First-principles data

## SnGaLa6Mg4 (space group Cmmm, No. 65), (2,2) superlattice
SevenNet-l3i5 (machine-learned potential) results
average volume per atom: 30.5 Å^3/atom

## FeIr4ZnGa2 (space group P4/mmm)
LDA results
net magnetic moment μ: 0.51 μ_B/atom

## Pt2CoMnFe4 (space group P-6m2, No. 187), (1,1) superlattice
optB88-vdW results
remark: doubtful
calculated band-gap energy: 0.00 eV

## CdScCsS3 (space group Cmcm, No. 63)
SOGGA results
photon energy at which the absorption coefficient reaches 10 μm⁻¹: 2.671 eV
R(589 nm): 24.88 %
n at 589 nm: 2.986
optical extinction coefficient at a wavelength of 589 nm: 0.111
n at 193 nm: 1.894
optical extinction coefficient at a wavelength of 193 nm: 1.466

## alpha′-Ag3In (space group Pm-3m)
WC results
density of electronic states g(E) within roughly 0.4 eV on either side of the Fermi level: 0.306 states/eV per atom

## Nb4Co6SiGe (space group P-3m1), 1 + 1 superlattice
GGA-PBEsol results
E_form: -0.46 eV atom⁻¹

## TiCo3 (space group I4/mmm)
MGGAC results
remark: doubtful
net magnetic moment μ: 0.82 μ_B/atom

## TiRhCu4 (space group F-43m)
r2SCAN+rVV10 results
E_form: -0.19 eV atom⁻¹